formula, symmetry, functional, TDDFT principal electron energy-loss peak position [eV]
Rb2Ce2S5, "Cmce, orthorhombic", time-dependent r2SCAN, 27.0
Y4MnTe7, Cm, time-dependent r2SCAN, 15.9
Li2CdAl, "Pmma, orthorhombic", time-dependent r2SCAN, 11.4
MnAl4, "I4/m, tetragonal", time-dependent r2SCAN, 16.7